Calculated properties

trigonal TiSe2(0001)/cubic AgCl(110) interface; r²SCAN+rVV10; shortest interatomic distance across the interface 2.68 Å; interface dipole (ID) -0.853 eV
P4/mmm TaRu(111) on I4/mcm BaTe2(101); r²SCAN+rVV10; shortest interatomic distance across the interface 2.74 Å; interface dipole (ID) 0.0332 eV